Calculated properties

According to r2SCAN+rVV10, the band of the rock of NH2 bonded to Si (3 modes per cell) at the reacting site before the step N-H* + SiMe3(NMe2) → N-SiMe3* + HNMe2 on Si(100)-(2×1):H,NH2 (one of each per dimer, NH2 at the same end of every dimer in a row) (1.2 nm² cell) (remark: not checked against measurements; this method's intensities are noisy on Si and Ge, and weak ones by twofold or more) has an infrared intensity (per cell, field normal to the surface) of 0.1 km/mol.

At the GGA-PBEsol level, the band of the bend of OH bonded to Si (the higher in wavenumber of 2 such; one mode per cell) at the reacting site before the step O-H* + O-SiH3* → (O)2SiH2* + H2 (earlier: SiH3(NiPr2) binds at O-H and loses NiPr2 as HNiPr2) on a-SiO2 with 4.1 surface OH sites per nm² (1.5 nm² cell) (remark: not checked against measurements; one small patch, and a learned potential made the glass) shows an infrared intensity (per cell, field normal to the surface) of 35 km/mol.

At the r2SCAN+rVV10 level, the band of the C-F stretch of CF bonded to C and two F (mixed with the skeletal bend at C bonded to C and three F; one mode per cell) at the reacting site after the step OH* + CF3COOH → O2CCF3* + H2O on hydroxylated monoclinic HfO2(-111), with 2.3 terminal OH and 2.3 bridging OH per nm² (1.3 nm² cell) (remark: not checked against measurements; the product may have lower forms) shows an infrared intensity (per cell, field normal to the surface) of 120 km/mol.